* BeS2Zn [No. 33], (100) surface plane, t_film = 9.3 Å: r2SCAN+D3(BJ) γ_surf 0.73 J/m^2
* Co4PtNi8 [C2/m], (100) surface, 7.8 Å film: hybrid DFT (HSE06) (remark: doubtful: it includes the strain energy of another functional's geometry) γ_surf 1.76 J/m^2
* CdMg2O4Zn [No. 121], (100) surface plane, t_film = 11.8 Å: optB86b-vdW (remark: doubtful: it includes the strain energy of another functional's geometry) γ_surf 2.51 J/m^2
* Ge2HfNi2 [No. 139], (100) surface plane, t_film = 3.8 Å: hybrid DFT (HSE06) (remark: doubtful: it includes the strain energy of another functional's geometry) γ_surf 1.70 J/m^2
* CrMnRuSb [F-43m], (110) surface, 8.6 Å film: DFT (PBEsol) (remark: doubtful: the cells may be in different spin or electronic states, so their differences needn't come from the stated change) γ_surf 1.99 J/m^2
* HgSnBi2 [R-3m], (11-20) surface, 8.8 Å film: DFT (PBEsol) γ_surf 0.45 J/m^2
* CrMoNb6 [No. 139], (100) surface plane, t_film = 6.8 Å: optPBE-vdW (remark: doubtful: it includes the strain energy of another functional's geometry) γ_surf 2.37 J/m^2
* KCO2H [Cmcm], (100) surface, 11.7 Å film: hybrid DFT (HSE06) γ_surf 0.24 J/m^2
* ScTeY [No. 129], (100) surface plane, t_film = 10.5 Å: hybrid DFT (HSE06) (remark: doubtful: it includes the strain energy of another functional's geometry) γ_surf 0.85 J/m^2
* AlAu4 [No. 198], (001) surface plane, t_film = 13.8 Å: MACE-MPA-0 (machine-learned potential) γ_surf 0.84 J/m^2
* IrLa3Pt [No. 12], (110) surface plane, t_film = 8.2 Å: optPBE-vdW (remark: doubtful: it includes the strain energy of another functional's geometry) γ_surf 1.04 J/m^2
* C2N2Nb3Ti [No. 139], (100) surface plane, t_film = 8.8 Å: DFT (PBEsol) γ_surf 1.65 J/m^2